Simulation summary

optB88-vdW predicts that AlTi3Co4 in #229 (at the lattice parameters of Co4Ti3Fe) has a magnetic moment of 0.24 μB per atom.
r²SCAN predicts that SnCrO2 in #194 (biaxial ε_∥ = +1.5%, (11-20) plane) has a magnetic moment of 0.74 μB per atom.
mBEEF predicts that AlNiFeTi in #216 (biaxial ε_∥ = +1.5%, (001) plane) has a magnetic moment of 0.25 μB per atom.
r²SCAN predicts that CdNiSnSe4 in I-4 (on the lattice of CdZnSnSe4) has a magnetic moment of 0.29 μB per atom.
GGA-PBEsol gives Rb2LiMoF6 in Fm-3m a magnetic moment of 0.30 μB per atom.
r²SCAN predicts that AlAg2YGd2 in #107 has a magnetic moment of 2.46 μB per atom.
LDA (VWN) predicts that InFeMn2 in #123 has a magnetic moment of 1.70 μB per atom.
GGA-PBEsol predicts that Ni3Fe3SbAs2 in #189 (remark: not the ground state) has a magnetic moment of 0.73 μB per atom.